Computed values

KLiHI (P4mm), +1.5% biaxial strain in the (100) plane by PBE+D3(BJ) → computed band gap 3.85 eV
GaBCO, ultrathin sheet by HSE03 → computed band gap 2.51 eV